Simulation summary

Compound  Symmetry  Case  Functional  Remark  Mean radial shift ⟨Δr⟩ of the defect's first neighbours (negative if inward) [Å]  Maximum host-atom displacement [Å]
monoclinic Y3Sc2GaN6  Cm, monoclinic  neutral Sc-on-Y antisite (Sc_Y) (site 3 of 3), 36 atoms per supercell  HSE06 hybrid DFT  -  -0.070  0.089
orthorhombic Ca3SnF2  Cmcm, orthorhombic  neutral vacancy on the Sn sublattice (V_Sn), 24 atoms per supercell  r2SCAN meta-GGA  -  0.036  0.132
orthorhombic Hf6MnZn5  Immm, orthorhombic  neutral vacancy on the Hf sublattice (V_Hf) (next to 6 Hf, 1 Mn and 7 Zn), 24 atoms per supercell  GGA-PBEsol  -  -0.137  0.473
trigonal SnGe11  P31m, trigonal  neutral vacancy on the Ge sublattice (V_Ge) (site 3 of 5), 36 atoms per supercell  r2SCAN meta-GGA  -  -0.232  0.653
tetragonal Ti2Ir2NiCuAl2  P-4m2, tetragonal  neutral Ni-on-Al antisite (Ni_Al), 32 atoms per supercell  r2SCAN meta-GGA  -  0.028  0.088
trigonal La3NiAl5  P31m, trigonal  neutral Ni-on-Al antisite (Ni_Al) (9-fold site), 27 atoms per supercell  r2SCAN meta-GGA  -  -0.085  0.173
monoclinic ordered In0.4Ga0.6P0.2Sb0.8  Cm, monoclinic  neutral vacancy on the Ga sublattice (V_Ga) (next to 3 P and 1 Sb), 30 atoms per supercell  r2SCAN meta-GGA  -  0.099  0.420
IrNi5  P-62m  neutral Ir vacancy, 36-atom cell  r2SCAN meta-GGA  -  -0.047  0.047
trigonal Pb6S3Se2Te  P-3m1, trigonal  neutral Se-on-S antisite (Se_S) (site 2 of 2), 36 atoms per supercell  HSE06 hybrid DFT  -  0.058  0.058
trigonal Ba3Ru2BiO9  P-3m1, trigonal  neutral vacancy on the Ru sublattice (V_Ru), 30 atoms per supercell  r2SCAN meta-GGA  -  0.247  0.325
monoclinic Ba2SrPbSe4  P2/m, monoclinic  neutral Sr-on-Ba antisite (Sr_Ba) (site 1 of 2), 32 atoms per supercell  r2SCAN meta-GGA  -  -0.099  0.162
monoclinic InGa5N5As  Cm, monoclinic  neutral vacancy on the N sublattice (V_N) (site 1 of 5), 36 atoms per supercell  r2SCAN meta-GGA  -  0.066  0.562
InGa6AlSb8  P1  neutral In-on-Ga antisite (site 6 of 6), 32-atom cell  r2SCAN meta-GGA  -  0.128  0.143
tetragonal ordered BaMg0.5Zn1.5Au2  P-4m2, tetragonal  neutral vacancy on the Zn sublattice (V_Zn) (4-fold site), 30 atoms per supercell  r2SCAN meta-GGA  -  0.165  0.171
Ta4Rh3  P6/mmm  neutral Ta-on-Rh antisite, 28-atom cell  r2SCAN meta-GGA  -  0.046  0.104
trigonal TiTa3V8  P3m1, trigonal  neutral vanadium-on-Ta antisite (next to 3 Ta, 1 Ti and 12 V), 36 atoms per supercell  r2SCAN meta-GGA  -  -0.022  0.032
Ga4Al4As7Sb  Cm  neutral Ga vacancy (site 2 of 4), 32-atom cell  r2SCAN meta-GGA  -  -0.491  1.988
SrAg2SeTe  P3m1  neutral Sr vacancy, 30-atom cell  r2SCAN meta-GGA  -  -0.037  0.173
orthorhombic Ta4Mo3Ir  Pmmm, orthorhombic  neutral vacancy on the Ta sublattice (V_Ta) (next to 2 Ir and 6 Mo), 32 atoms per supercell  r2SCAN meta-GGA  -  -0.016  0.071
Y2Ni4ZnAs3  P-4m2  neutral Ni vacancy (site 2 of 3), 30-atom cell  r2SCAN meta-GGA  -  -0.025  0.050
Mn3Se4Te2  P3m1  neutral Mn vacancy (site 2 of 3), 36-atom cell  rVV10  -  0.011  0.206
monoclinic ordered InP0.6Sb0.4  C2, monoclinic  neutral vacancy on the P sublattice (V_P) (site 2 of 2), 40 atoms per supercell  r2SCAN meta-GGA  -  -0.297  0.595
Sc5In4Ga  P4/mmm  neutral In-on-Ga antisite, 40-atom cell  r2SCAN meta-GGA  -  0.049  0.076
tetragonal CrFeCo2  P4/mmm, tetragonal  neutral Co-on-Cr antisite (Co_Cr), 32 atoms per supercell  r2SCAN meta-GGA  doubtful: the run may have ended in a false, metastable or unconverged electronic or spin state  -0.011  0.017